Calculated properties

- clean Cu(111) surface, Si atom (in Br3Si; bonded to 3 Br, and to 3 Cu of the surface) of reacted SiBr4 (split into Br3Si (on Cu) and Br (on Cu)), coverage 1.14 per nm²: r2SCAN+rVV10 (remark: other products may be lower) d_min(Si–Br) 2.25 Å, longest Si–Br bond 2.36 Å, minimum Si–Cu bond distance to the substrate 2.36 Å, longest adsorbate–surface Si–Cu bond 2.57 Å, vertical position with respect to the top non-H surface atom prior to adsorption 2.0 Å
- clean Ir(111) surface, Si atom (in Br2Si; bonded to 2 Br, and to 2 Ir of the surface) of reacted SiBr4 (split into Br2Si (on Ir) and 2 × Br (on Ir)), coverage 0.98 per nm²: r2SCAN+rVV10 (remark: other products may be lower) d_min(Si–Br) 2.21 Å, longest Si–Br bond 2.37 Å, minimum Si–Ir bond distance to the substrate 2.29 Å, longest adsorbate–surface Si–Ir bond 2.30 Å, vertical position with respect to the top non-H surface atom prior to adsorption 1.9 Å
- bare NiAl(110), Si atom (in Br3Si; bonded to 3 Br, and to Ni of the surface) of reacted SiBr4 (split into Br3Si (on Al and Ni) and Br (on Al and Ni)), coverage 1.08 per nm²: r2SCAN+rVV10 (remark: other products may be lower) d_min(Si–Br) 2.25 Å, longest Si–Br bond 2.34 Å, distance from adsorbate Si to the bonded surface Ni atom 2.17 Å, vertical position with respect to the top non-H surface atom prior to adsorption 2.1 Å
- Ru(0001), with a quarter layer of O in hcp hollows (2×2), Si atom (in Br2Si; bonded to 2 Br, and to O and Ru of the surface) of reacted SiBr4 (split into Br2Si (on O and Ru) and 2 × Br (on Ru)), coverage 0.99 per nm²: r2SCAN+rVV10 (remark: other products may be lower) d_min(Si–Br) 2.24 Å, longest Si–Br bond 2.39 Å, distance from adsorbate Si to the bonded surface O atom 1.62 Å, distance from adsorbate Si to the bonded surface Ru atom 2.38 Å, vertical position with respect to the top non-H surface atom prior to adsorption 0.9 Å
- bare α-Al2O3(0001), Si atom (in Br3Si; bonded to 3 Br, and to 3 O and Al of the surface) of reacted SiBr4 (split into Br3Si (on Al and O) and Br (on Al)), coverage 0.73 per nm²: r2SCAN+rVV10 (remark: other products may be lower) d_min(Si–Br) 2.48 Å, longest Si–Br bond 2.50 Å, minimum Si–O bond distance to the substrate 1.75 Å, longest adsorbate–surface Si–O bond 1.76 Å, distance from adsorbate Si to the bonded surface Al atom 2.42 Å, vertical position with respect to the top non-H surface atom prior to adsorption 1.2 Å